Computed values

Compound; Symmetry; System; Functional; Remark; Result
Cu4Pt3 (100) surface; C2/m; film 5.2 angstroms in thickness; EAM (force field); -; surface energy σ 2.13 J m⁻²
NbSe5; Cmcm; sheet, 1 layer; r2SCAN+D3(BJ); doubtful; workfunction 4.36 eV
GaAlAsSb; Cm; -; DFT (PBEsol); -; lowest Γ-point phonon frequency excluding acoustic modes (imaginary reported as negative) 36.49 1/cm
zinc-blende ZnTe; -; P atom occupying a Zn lattice site (PZn), 1/16 substitution; OFR2; doubtful: it includes the strain energy of another functional's geometry; substitution energy E_sub 3.61 eV